{"formula": "RbOH (rubidium hydroxide)", "sg": "P4/nmm, no. 129", "xc": "r2SCAN", "magnetic moment [μB/atom]": 0.00}
{"formula": "tetragonal perovskite potassium niobate", "xc": "r2SCAN", "magnetic moment [μB/atom]": 0.00}
{"formula": "B₃S₆Sb", "sg": "P1̄, no. 2", "xc": "r2SCAN", "magnetic moment [μB/atom]": 0.00}
{"formula": "NaBeSb", "sg": "P63/mmc", "xc": "r2SCAN", "magnetic moment [μB/atom]": 0.00}
{"formula": "K2CoPdF6", "sg": "P-1", "xc": "r2SCAN+U", "remark": "the magnetic order is undecided", "magnetic moment [μB/atom]": 0.00}
{"formula": "Mn₂O₆ScTa", "sg": "R3, no. 146", "xc": "r2SCAN+U", "magnetic moment [μB/atom]": 0.00}
{"formula": "Cs4HgAs2", "sg": "R-3m", "xc": "r2SCAN+rVV10", "magnetic moment [μB/atom]": 0.00}
{"formula": "CoFeO₄Si", "sg": "Imma, no. 74", "xc": "r2SCAN+U", "magnetic moment [μB/atom]": 1.00}
{"formula": "Bi2CoMnO6", "sg": "R3", "xc": "r2SCAN", "magnetic moment [μB/atom]": 0.00}
{"formula": "CoLa₂O₆Ru", "sg": "P2₁/c, no. 14", "xc": "r2SCAN", "magnetic moment [μB/atom]": 0.00}
{"formula": "CsMg₂Si₂", "sg": "I4/mmm, no. 139", "xc": "r2SCAN", "magnetic moment [μB/atom]": 0.00}
{"formula": "BrH₆PSi", "sg": "Cm, no. 8", "xc": "r2SCAN+D4", "magnetic moment [μB/atom]": 0.00}
{"formula": "Cs₃F₅Fe", "sg": "C2/m, no. 12", "xc": "r2SCAN+U", "magnetic moment [μB/atom]": 0.00}
{"formula": "AsCrCsSb", "sg": "I4/mmm, no. 139", "xc": "r2SCAN+rVV10", "remark": "the magnetic order is undecided", "magnetic moment [μB/atom]": 0.88}
{"formula": "RhSbTe", "sg": "P2₁3, no. 198", "xc": "r2SCAN+rVV10", "magnetic moment [μB/atom]": 0.00}
{"formula": "Li₂Mg", "sg": "I4/mmm, no. 139", "xc": "r2SCAN", "magnetic moment [μB/atom]": 0.00}
{"formula": "F₆O₄S₃", "sg": "P1, no. 1", "xc": "r2SCAN", "magnetic moment [μB/atom]": 0.00}
{"formula": "F₆HfLiRb", "sg": "Cmcm, no. 63", "xc": "r2SCAN", "magnetic moment [μB/atom]": 0.00}
{"formula": "SrZnO2", "sg": "Pnma", "xc": "PBE", "magnetic moment [μB/atom]": 0.00}
{"formula": "KPtSb", "sg": "P6̄m2, no. 187", "xc": "r2SCAN", "magnetic moment [μB/atom]": 0.00}
{"formula": "CaF₆FeRb₂", "sg": "Immm, no. 71", "xc": "r2SCAN+U", "remark": "the magnetic order is undecided", "magnetic moment [μB/atom]": 0.40}
{"formula": "F₆HfNaRb", "sg": "Cmcm, no. 63", "xc": "r2SCAN", "magnetic moment [μB/atom]": 0.00}
{"formula": "Fe₃MnSi₂", "sg": "P3̄m1, no. 164", "xc": "PBE", "magnetic moment [μB/atom]": 0.50}
{"formula": "MnNa₂O₄Tl₃", "sg": "P1, no. 1", "xc": "r2SCAN", "magnetic moment [μB/atom]": 0.00}
{"formula": "Bi₂O₂Pt", "sg": "I4/mmm, no. 139", "xc": "r2SCAN+rVV10", "magnetic moment [μB/atom]": 0.00}
{"formula": "Ag3TaS4", "sg": "I-43m", "xc": "r2SCAN", "magnetic moment [μB/atom]": 0.00}
{"formula": "CrO", "sg": "Cccm", "xc": "r2SCAN+U+rVV10", "magnetic moment [μB/atom]": 0.00}
{"formula": "CrMg₂Mn₃O₈", "sg": "C2/m, no. 12", "xc": "r2SCAN", "magnetic moment [μB/atom]": 0.07}
{"formula": "Br₅NbXe", "sg": "P1̄, no. 2", "xc": "r2SCAN+rVV10", "magnetic moment [μB/atom]": 0.00}
{"formula": "CuO₆Pt₃", "sg": "Cmmm, no. 65", "xc": "r2SCAN+rVV10", "magnetic moment [μB/atom]": 0.09}
{"formula": "CGaSc₃", "sg": "Cmcm, no. 63", "xc": "r2SCAN", "magnetic moment [μB/atom]": 0.20}
{"formula": "FeO", "sg": "Ama2", "xc": "r2SCAN+U", "magnetic moment [μB/atom]": 0.00}